r2SCAN run on Al3RhCa2 [P63/mmc, no. 194] finished: K0 = 77 GPa
r2SCAN+rVV10 run on Ba8Rh3Ag [R-3m] finished: K0 = 12 GPa
r2SCAN run on Nb2W5Mo5 [C2/m] finished: K0 = 276 GPa
r2SCAN run on Ir2Ca2Sb [C2/c, no. 15] finished: K0 = 91 GPa